Within rev-vdW-DF2//r²SCAN+rVV10, the reaction O-H* + Ni(EtCp)2 → O-Ni(EtCp)* + EtCpH (first ligand exchange) on α-cristobalite SiO₂(101) with single silanols (one OH per surface Si) at 4.9 per nm² (1.63 nm² surface cell) (remark: r2SCAN+rVV10 missed its lab check on barriers; a higher saddle may lie on the way) is found to have a surface reaction barrier from the adsorbed reactant, E_act of 0.94 eV, an apparent barrier referenced to separated reactants of 0.21 eV, an Ea,rev (from adsorbed products) of 0.47 eV and a max(Ej − Ei) over all states i and later states j of the reaction path, including the desorbed state of 1.01 eV.